* TlPS3 in Immm: GGA-PBEsol onset of strong absorption (10 per μm) 2.529 eV, reflectance at 589 nm 28.22 %, refractive index at 589 nm 3.252, extinction coefficient at 589 nm 0.210, refractive index at 193 nm 2.013, extinction coefficient at 193 nm 1.648
* AgRhGeS4 in Imma: r²SCAN onset of strong absorption (10 per μm) 1.714 eV, reflectance at 589 nm 38.19 %, refractive index at 589 nm 3.973, extinction coefficient at 589 nm 0.990, refractive index at 193 nm 2.092, extinction coefficient at 193 nm 1.766
* Sr5BiPO2 in Cm, #8: HSE onset of strong absorption (10 per μm) 2.371 eV, reflectance at 589 nm 27.38 %, refractive index at 589 nm 3.179, extinction coefficient at 589 nm 0.216, refractive index at 193 nm 1.406, extinction coefficient at 193 nm 1.417
* Cu2ZnSnS4 in Pmn21, at 12 GPa: GAM onset of strong absorption (10 per μm) 2.411 eV, reflectance at 589 nm 24.49 %, refractive index at 589 nm 2.925, extinction coefficient at 589 nm 0.300, refractive index at 193 nm 2.537, extinction coefficient at 193 nm 1.658 [experiment: Cu2ZnSnS4 (I-4) at ambient pressure: refractive index 2.694 (at 1549.8 nm, 300 K, spectroscopic ellipsometry)]